Calculated properties

We ran DFT-PBEsol on Al2ZnO4 spinel (uniaxially strained by -1.5% along [111]) and found that its theoretical minimum direct band gap is 3.940 eV.
When Mg2CdZnO4 [R3m] is calculated with DFT-PBEsol (remark: without LO-TO splitting), the highest-frequency Γ mode without LO–TO splitting is 587 1/cm.